DFT results

PET-MAD-S 1.6 (machine-learned potential) run on Rb2Mg2SbBi (P4mm), +2% uniaxial strain along [001] finished: lowest optical-branch frequency at the BZ center (negative for an imaginary mode) = 59.21 cm-1
PBE run on CdNiO2 (Fd-3m) finished: volume = 11.4 Å³ per atom